Computed values

Ca3MgNp2N6 (C2/m) by r²SCAN => effective density of valence states at 300 K 2.5e+20 per cm³, distance to the next valence band of its spin 0.04 eV, distance to the valence top of the other spin 0.79 eV